Task: estimate the r2SCAN+U result for FeNi2AsO6 [R3, No. 146] (at a temperature of 600 K).
Answer: a-axis phonon thermal conductivity κph 6.7 W/(m·K), κL,b 6.7 W/(m·K) and phonon thermal conductivity parallel to c 6.5 W/(m·K)

Task: estimate the r2SCAN+rVV10 result for AgBiO2 [P21/m] (at 600 K).
Answer: κL,b 2.9 W/(m·K)